| crystal | symmetry | system | method | remark | result |
|---|---|---|---|---|---|
| H-covered Si(111) | - | reaction GeCl2(g) + H* → GeHCl2* (insertion in a surface bond) at a surface Si atom, 1.15 nm² cell | rev-vdW-DF2//r2SCAN+rVV10 | not checked against measurements | activation energy from the adsorbed state 1.16 eV; saddle-point energy relative to the separated reactants 0.76 eV; activation energy for the back reaction 1.43 eV; overall energy barrier (largest rise from any state to a later one) 1.16 eV |
| α-quartz SiO2 | P3221 | Ge on Si's site next to Sn on Si's site, charge -1, spin 1/2, about C1 symmetry, nucleus: O with 1 Si at 1.59 Å and 1 Sn at 1.97 Å, 1.97 Å from the atom with the most spin | r2SCAN on HSE06 geometries | a lower, rearranged state exists | eQV_zz/h at the ¹⁷O nucleus -4.37 MHz; net spin within the atom's Voronoi cell 0.035 electrons |
| A-type lanthanum sesquioxide | - | oxygen-site nitrogen complexed with lanthanum-site strontium (N_O–Sr_La), charge +3, spin 1/2, on the O site with 4 La at a mean 2.39 Å, about C1 symmetry, nucleus: La with 7 O at 2.34 to 2.78 Å, 3.78 Å from the atom with the most spin, mean of 2 alike | HSE06 | the isotropic part lacks core polarization | isotropic HFCC for lanthanum-139 12.8 MHz; b(¹³⁹La) (A∥ = a_iso + 2b) 2.60 MHz |
| cobalt disilicide | Fm-3m | silicon-site iron (Fe_Si), rich limits set by the pure elements or spontaneous vacancies, ignoring other compounds | optB86b-vdW on r2SCAN geometries | not checked against measurements | solution energy of Fe under Co-rich conditions, relative to bulk Fe 0.20 eV; solution energy of Fe under Si-rich conditions, relative to bulk Fe 0.87 eV |
| amorphous In-Ga-Zn oxide (In:Ga:Zn = 3:1:1) | - | In atom (bonded to 5 O; 3.72 Å from the defect) at interstitial H (charge -1; as H on metal; nearest metals In at 1.8 Å, In at 2.0 Å, Ga at 3.2 Å, Zn at 3.3 Å and Ga at 3.5 Å) | HSE06 on r2SCAN geometries | such values missed their lab check, which had only other elements; a learned potential made the glass; usually not the lowest form at this charge | quadrupole coupling constant C_Q of ¹¹⁵In -246 MHz |
| (0001) face of wurtzite-structure ZnO after hydroxylation, carrying 5.6 OH bridges per nm² | - | B atom (in B2H6; bonded to 4 H) of reacted B2H6 (rearranged), coverage 0.92 per nm² | r2SCAN+rVV10 | the slab has an unscreened polarization field; other products may be lower | minimum bond distance r_min(B–H) 1.20 Å; largest bonded B–H distance 1.31 Å; z coordinate relative to the highest non-hydrogen atom of the slab without adsorbate 1.4 Å |
| zinc blende GaN with Zn on 25% of the cation sites and Sn on 25% of the cation sites | - | stress-free, one quasi-random Ga24Zn12Sn12N48 cell | HSE06 on r2SCAN+rVV10 geometries | this method missed its lab check | calculated band gap (counting any defect levels) 1.22 eV |
| surface reaction MoF₆* + H* ⟶ MoF₅* + HF* over Si-terminated Mo₃Si(110) with 14.8 nm⁻² of preadsorbed H | - | 1.35 nm² cell | rev-vdW-DF2 | the layer rearranges into a higher form than its reference, and a lower one may exist | transition-state Mo–F bond length for the bond being broken 2.23 Å; transition-state F–H distance for the bond being formed 1.25 Å; rigid-slab imaginary frequency at the first-order saddle point, given as a positive number 1116 cm^-1; q_ads(TS), net Bader charge -1.12 e; ΔZPE‡ (forward) -0.11 eV |
| cubic boron nitride | - | boron-site beryllium complexed with boron-site beryllium (Be_B–Be_B), charge -1, spin 1/2, about C2v symmetry, nucleus: N with 2 B at 1.49 Å and 2 Be at 1.69 to 1.70 Å, with the most spin | r2SCAN on HSE06 geometries | - | ¹⁴N nuclear quadrupole coupling constant 1.58 MHz; net spin within the atom's Voronoi cell 0.323 electrons |
| the reaction Cu(iPr-amd)* + H* → Cu* + HiPr-amd* on Al/Cu-terminated η2-CuAl(001) (axes b < c < a) | - | HiPr-amd: N,N'-diisopropylacetamidine, iPr-amd: N,N'-diisopropylacetamidinate | r2SCAN+rVV10//rev-vdW-DF2 | this method puts whole depositions too far uphill | energy of reaction with all species adsorbed separately 0.45 eV |
| hydroxylated monoclinic HfO₂(-111) (2.3 terminal and 2.3 bridging OH per nm²) with OH replaced by Cl at 0.8 per nm² | - | recoil ejection of Hf from the surface, kick along the outward normal to the Hf atom, which has 6 Hf-O and 1 Hf-Cl bonds to the surface and lies 1.91 Å below the highest atom, 1.31 nm² cell at 0 K, one trajectory after a recoil of 23.75 eV, the departing fragment being the kicked atoms with any ligands that hung on them, less any that have broken away | r2SCAN molecular dynamics | - | Δz_frag at t = 126.85 fs 3.50 Å; Δz_frag at t = 176.4 fs 4.02 Å; Δz_frag at t = 207.65 fs 4.51 Å |
| MgO | Fm-3m | Sc on Mg's site next to Sc on Mg's site, charge +1, spin 1/2, about D2h symmetry, nucleus: O with 6 Mg at 2.06 to 2.11 Å, 4.73 Å from the atom with the most spin, mean of 4 alike | DD-PBE0 on HSE06 geometries | - | ¹⁷O A_iso -0.46 MHz; anisotropic ¹⁷O hyperfine coupling constant b (A∥ = a + 2b) -0.09 MHz; eQV_zz/h at the ¹⁷O nucleus 0.09 MHz; net spin within the atom's Voronoi cell 0.000 electrons |
| AlN(10-10) clean surface | - | reaction Mg(C5H5)2(g) → MgC5H5* + C5H5* (dissociative adsorption; MgC5H5 goes to the Al atom and C5H5 to the N atom) at two top atoms that face each other across a trough (bare Al and bare N), 1.23 nm² cell | HSE06-D3(BJ)//r2SCAN+rVV10 | not checked against measurements | adsorption energy before reaction, E(adsorbed) − E(separated) -3.95 eV; best-site reaction energy, separated reactants to product (best of the sites found) -0.63 eV |
| sodium at the Σ5 (210)[001] symmetric tilt grain boundary in bcc molybdenum | - | substituting on the most open Mo site, one solute atom per 0.89 nm² | r²SCAN | this method missed its lab check | energy change on moving the solute from a substitutional site in bulk Mo to the segregation site -1.09 eV |
| C-type yttrium sesquioxide | - | yttrium-site hafnium complexed with interstitial hydrogen (Hf_Y–Hᵢ), charge -1, C1 symmetry, local vibrational mode: the 2nd highest of 3 | r²SCAN | - | KE(defect H)/KE(mode) 0.97; tilt of the defect H atom's oscillation direction away from ⟨111⟩ 17 degrees |
| gaseous V2F10 in the saturated vapor over solid VF5 | - | chain structure, space group Pnma, 8 formula units per primitive cell | r2SCAN+rVV10//rev-vdW-DF2 | the same calculation in rev-vdW-DF2 missed its lab check on differences between like compounds; melting and decomposition are ignored | amount fraction at the temperature at which the equilibrium vapour pressure is 1 Torr 0.0027 |
| interstitial O near the SiO₂/4H-SiC interfaces on both polar faces | - | 2.2 Å into the 4H-SiC from interface 2, the C face, (000-1), of 4H-SiC against SiO2, bonded to 3 Si at charge +2, bonded to 1 C + 2 Si at charge -2 | HSE06 | one site in one model; involves a charge that breaks a bond of the interface's own; this method missed its lab check | effective correlation energy U for defect charge q = -1 -0.02 eV |
| an extra F atom in amorphous Hf41Si11N48 | - | mean over cells, without zero-point energy | RPBE on rescaled r2SCAN geometries | not checked against measurements; a most stable site has a host atom moved to another place, and a lower one may have been missed; a learned potential made the glass | lowest site solution energy per atom referenced to gaseous F₂ -4.64 eV |
| Sc_Al at the Al₃Sc(111)//Ru(0001) CSL interface | - | one antisite atom per 0.87 nm², matched at 3:13 surface cells, rotated by 16.1°, Ru strained by 2.7% and 2.7% | PBEsol | the same calculation in r2SCAN missed its lab check; an idealized interface, with no sites tried inside the Ru; the conductor would break within itself first | Rice–Wang ΔW_sep per antisite atom, antisite on the Ru fracture surface (negative = embrittling) -0.50 eV |
| corundum (aluminum(III) oxide) | - | aluminum-site calcium complexed with aluminum-site germanium (Ca_Al–Ge_Al), charge +2, spin 1, about C1 symmetry, nucleus: Ca with 6 O at 2.07 to 2.35 Å, part of the defect, 4.13 Å from the atom with the most spin | HSE06 | the isotropic part lacks core polarization | smallest principal ⁴³Ca hyperfine interaction constant by absolute value -9.45 MHz; intermediate-magnitude principal value of the ⁴³Ca hyperfine tensor -12.2 MHz; ⁴³Ca principal hyperfine constant A_3 (largest in magnitude) -15.9 MHz |
| hafnon (hafnium(IV) silicate) | - | hafnium-site titanium complexed with an oxygen vacancy (Ti_Hf–V_O), charge 0, atom: O with 1 Si at 1.66 Å, 1 Ti at 2.06 Å and 1 Hf at 2.22 Å, 2.1 Å from the defect | r2SCAN ΔSCF | such values missed their lab check | O 1s core-level shift relative to the perfect crystal 0.05 eV; initial-state contribution to the O 1s core-level shift relative to the perfect crystal 0.37 eV; ΔE_B(O 1s) due to final-state effects (vs. the pristine host) -0.32 eV |
| Mg diffusion along the Rh(111)/N-terminated TiN(111) coincidence interface | - | matched at 16:13 surface cells, rotated by 13.9°, TiN strained by -0.4% and -0.4% | r²SCAN | this method missed its lab check; an idealized interface | relative energy of substitutional Mg, referenced to the most stable Mg state there 0.00 eV; excess energy of the Mg_Rh–V_Rh defect complex over the most favorable Mg state there 0.40 eV |
| gaseous Mg(allyl) | - | name: (allyl)magnesium | binary-encounter-Bethe (BEB) theory on G0W0 levels//ωB97X-D3(BJ) | not checked against measurements | total electron-impact ionization cross section at 50 eV 11.9 Å²; total electron-impact ionization cross section at 70 eV 11.9 Å²; total electron-impact ionization cross section at 100 eV 11.1 Å²; total electron-impact ionization cross section at 200 eV 8.31 Å²; total electron-impact ionization cross section at 500 eV 4.67 Å²; total electron-impact ionization cross section at 1000 eV 2.79 Å² |
| hydroxylated anatase TiO2(001), with 4.7 terminal OH per nm² | - | reaction O-H* + Si2Cl6 → O-Si(SiCl3)Cl2* + HCl (first ligand exchange; SiCl3 = trichlorosilyl), 1.28 nm² cell | HSE06-D3(BJ)//r2SCAN+rVV10 | not checked against measurements; other bonds change too | net reaction energy including product desorption, from separated reactants to separated products -0.26 eV; pre-desorption reaction energy, from separated reactants to adsorbed products -0.31 eV; product desorption energy 0.05 eV |